Computed values

Formula; Symmetry; System; Theory; Result
SrSeO3; P21/m; (100) surface, 8.4 Å film; HSE12; ionization potential 6.38 eV
In4GaAs2Sb3; I-4m2; -; PBEsol; "modulus of rigidity (Hill average) 22.46 GPa; Young's modulus (Voigt–Reuss–Hill average) 58.36 GPa; second-order elastic constant C11 81.05 GPa; second-order elastic constant C12 27.05 GPa; second-order elastic constant C13 38.18 GPa; second-order elastic constant C33 66.71 GPa"